Computed values

Q: What does r2SCAN+U give for fayalite (Fe2SiO4)?
A: The net moment is 0.00 μB/atom.